DFT results

With ωB97M-V//ωB97X-D3(BJ), we obtain for H⁻ production by DEA to gas-phase W(O)H with WO as the neutral fragment (remark: not checked against measurements; a ground state's spin is unsure) a minimum energy thermochemically required for the reaction at 0 K of 1.90 eV.
With PBE0-D3(BJ)//ωB97X-D3(BJ), we obtain for the gas-phase dissociative electron attachment e⁻ + YEtCl2 → YCl2⁻ + C2H5 (remark: not checked against measurements) a minimum energy thermochemically required for the reaction at 0 K of 1.35 eV.
With PBE0-D3(BJ)//ωB97X-D3(BJ), we obtain for Br⁻ production by DEA to gas-phase SiHF$_2$Br with SiHF$_2$ as the neutral fragment (remark: not checked against measurements) a minimum energy thermochemically required for the reaction at 0 K of 0.88 eV.
Calculations on the gas-phase ion-pair formation e⁻ + AsH2(SiH3) → AsH2⁻ + SiH3⁺ + e⁻ with r2SCAN-D4//ωB97X-D3(BJ) (remark: not checked against measurements) yield a minimum energy thermochemically required for the reaction at 0 K of 9.80 eV.
Calculations on the gas-phase dissociative electron attachment e⁻ + Si(vinyl)Cl → SiCl + C2H3⁻ with CCSD(T)//ωB97X-D3(BJ) (remark: not checked against measurements) yield a minimum energy thermochemically required for the reaction at 0 K of 2.92 eV.
Calculations on the gas-phase dissociative electron attachment e⁻ + MoCp2Br → MoCp2⁻ + Br with B2GP-PLYP-D3(BJ)//ωB97X-D3(BJ) (remark: not checked against measurements) yield a minimum energy thermochemically required for the reaction at 0 K of 2.39 eV.
With CCSD(T)//ωB97X-D3(BJ), we obtain for dissociative electron attachment to gas-phase C$_2$F$_5$CN forming CN⁻ and C$_2$F$_5$ (parent molecule: pentafluoropropionitrile) (remark: not checked against measurements) a minimum energy thermochemically required for the reaction at 0 K of 0.87 eV.
Calculations on O⁻ production by DEA to gas-phase W(O)H with WH as the neutral fragment with CCSD(T)//ωB97X-D3(BJ) (remark: not checked against measurements; some of this molecule's thresholds have a large triples correction) yield a minimum energy thermochemically required for the reaction at 0 K of 5.78 eV.
With r2SCAN-D4//ωB97X-D3(BJ), we obtain for dissociative electron attachment to gas-phase GaF$_2$(OH) forming OH⁻ and GaF$_2$ (remark: not checked against measurements) a minimum energy thermochemically required for the reaction at 0 K of 2.45 eV.
With B2GP-PLYP-D3(BJ)//ωB97X-D3(BJ), we obtain for the gas-phase dissociative ionization e⁻ + GaMeEt → GaEt⁺ + CH3 + 2 e⁻ (remark: not checked against measurements) a minimum energy thermochemically required for the reaction at 0 K of 8.77 eV.
With B2GP-PLYP-D3(BJ)//ωB97X-D3(BJ), we obtain for the gas-phase ion-pair formation e⁻ + GaMe2(NMe3) → GaMe2⁻ + NMe3⁺ + e⁻ (remark: not checked against measurements) a minimum energy thermochemically required for the reaction at 0 K of 7.57 eV.
With CCSD(T)//ωB97X-D3(BJ), we obtain for the gas-phase ion-pair formation e⁻ + BMe(OH2) → B(OH2)⁻ (as loosely held pieces) + CH3⁺ + e⁻ (remark: not checked against measurements) a minimum energy thermochemically required for the reaction at 0 K of 8.02 eV.
Calculations on the gas-phase dissociative electron attachment e⁻ + GaMe(OSiH3) → Ga(OSiH3)⁻ + CH3 with B2GP-PLYP-D3(BJ)//ωB97X-D3(BJ) (remark: not checked against measurements) yield a minimum energy thermochemically required for the reaction at 0 K of 0.83 eV.
With B2GP-PLYP-D3(BJ)//ωB97X-D3(BJ), we obtain for the gas-phase dissociative electron attachment e⁻ + SbMe2(iPr) → SbMe(iPr) + CH3⁻ (remark: not checked against measurements) a minimum energy thermochemically required for the reaction at 0 K of 2.52 eV.
Calculations on Br⁻ production by DEA to gas-phase BOBr with BO as the neutral fragment with r2SCAN-D4//ωB97X-D3(BJ) (remark: not checked against measurements) yield a minimum energy thermochemically required for the reaction at 0 K of 1.01 eV.
With B2GP-PLYP-D3(BJ)//ωB97X-D3(BJ), we obtain for the gas-phase ion-pair formation e⁻ + Ir(allyl)(CO) → Ir(CO)⁻ + allyl⁺ + e⁻ (remark: not checked against measurements) a minimum energy thermochemically required for the reaction at 0 K of 9.63 eV.
With ωB97M-V//ωB97X-D3(BJ), we obtain for the gas-phase ion-pair formation e⁻ + IrCp(CO)(PH3) → IrCp(CO)⁻ + PH3⁺ + e⁻ (remark: not checked against measurements) a minimum energy thermochemically required for the reaction at 0 K of 10.73 eV.
Calculations on the gas-phase dissociative electron attachment e⁻ + PtBr2(CO) → PtBr(CO)⁻ + Br with CCSD(T)//ωB97X-D3(BJ) (remark: not checked against measurements) yield a minimum energy thermochemically required for the reaction at 0 K of -1.58 eV.
Calculations on S⁻ production by DEA to gas-phase AsS$_2$ with AsS as the neutral fragment with CCSD(T)//ωB97X-D3(BJ) (remark: not checked against measurements) yield a minimum energy thermochemically required for the reaction at 0 K of 0.50 eV.
With r2SCAN-D4//ωB97X-D3(BJ), we obtain for the gas-phase dissociative electron attachment e⁻ + Mo(NtBu)2(NH2) → Mo(NtBu)2 + NH2⁻ (remark: not checked against measurements; a ground state's spin is unsure) a minimum energy thermochemically required for the reaction at 0 K of 3.41 eV.
With PBE0-D3(BJ)//ωB97X-D3(BJ), we obtain for O⁻ production by DEA to gas-phase Re(O)H with ReH as the neutral fragment (remark: not checked against measurements; includes a large, rough spin-orbit shift; a ground state's spin is unsure) a minimum energy thermochemically required for the reaction at 0 K of 4.95 eV.
With CCSD(T)//ωB97X-D3(BJ), we obtain for the gas-phase dissociative ionization e⁻ + GeMe(CF3) → GeMe⁺ + CF3 + 2 e⁻ (remark: not checked against measurements) a minimum energy thermochemically required for the reaction at 0 K of 9.84 eV.
Calculations on dissociative electron attachment to gas-phase MoClBr$_2$ yielding MoBr$_2$⁻ + Cl with ωB97M-V//ωB97X-D3(BJ) (remark: not checked against measurements) yield a minimum energy thermochemically required for the reaction at 0 K of 1.30 eV.
Calculations on the gas-phase dissociative ionization e⁻ + Ir(SiH3)(CO)4 → Ir(CO)4⁺ + SiH3 + 2 e⁻ with B2GP-PLYP-D3(BJ)//ωB97X-D3(BJ) (remark: not checked against measurements) yield a minimum energy thermochemically required for the reaction at 0 K of 9.93 eV.